{"compound": "AgAuCuTaTe4", "space_group": "P222", "method": "HSE06", "CBM effective mass [m₀]": 0.84}